Computed values

- triclinic Ge₆SiC in P1, point defect V_{Ge}⁰ (site 6 of 6), 32-atom cell: AM05 DOS near EF (about ±0.4 eV) 0.231 states/eV per atom
- tetragonal Sr₈Sb₅S in I4̄, point defect Srᵢ⁰, 28-atom cell: HSE DOS near EF (about ±0.4 eV) 0.001 states/eV per atom
- tetragonal PtNiCu₂ in I4/mmm, point defect Rh_{Ni}, 1 in 8: r2SCAN+rVV10 DOS near EF (about ±0.4 eV) 1.119 states/eV per atom, spin polarisation in the vicinity of the Fermi level -29.50 %, M_tot per cell 3.843 μ_B, largest atomic spin magnetic moment 0.451 μ_B
- Ta4CoP in P4/mcc, As substituting for P, 1 in 4: BEEF-vdW DOS near EF (about ±0.4 eV) 0.738 states/eV per atom
- monoclinic La₃Ni₇Cu₂ in C2/m: HSE DOS near EF (about ±0.4 eV) 0.424 states/eV per atom
- cubic Ba₂WInO₆ in Fm3̄m, point defect Ca_{Ba}, 1 in 8: HSE (remark: doubtful: the cells may be in different spin or electronic states, so their differences needn't come from the stated change) DOS near EF (about ±0.4 eV) 0.495 states/eV per atom
- monoclinic TaSn₃S₄Se₄ in P2/m, point defect Te_{S} (next to 2 Sn and 1 Ta), 1 in 8: MS-B86bl DOS near EF (about ±0.4 eV) 0.191 states/eV per atom
- orthorhombic BaSr₄La in Amm2: GGA-PBEsol DOS near EF (about ±0.4 eV) 1.690 states/eV per atom
- tetragonal Zr₄ZnGa in I422, point defect Zrᵢ⁰, 24-atom cell: r²SCAN DOS near EF (about ±0.4 eV) 0.797 states/eV per atom
- tetragonal NbPd₄ in I4/m: GGA-PBEsol DOS near EF (about ±0.4 eV) 0.790 states/eV per atom
- tetragonal TaWMo₂ in P4/mmm, point defect V_{Ta}⁰, 32-atom cell: r²SCAN DOS near EF (about ±0.4 eV) 0.603 states/eV per atom
- trigonal Ba₃NbFe₂O₉ in P3̄m1: GGA-PBEsol DOS near EF (about ±0.4 eV) 0.233 states/eV per atom, spin polarisation in the vicinity of the Fermi level -46.71 %, G_VRH 90.20 GPa, isotropic Young's modulus in the Voigt–Reuss–Hill (VRH) scheme 227.8 GPa, C11 293.8 GPa, C12 100.8 GPa